- O9 P2 Pt4 [Pnma, orthorhombic]: vdW-DF (remark: doubtful: it includes the strain energy of another functional's geometry) formation energy -0.91 eV per atom
- P1 Pd5 Sn1 [P4/mmm, tetragonal]: HSE06 (remark: doubtful: it includes the strain energy of another functional's geometry) formation energy -0.72 eV per atom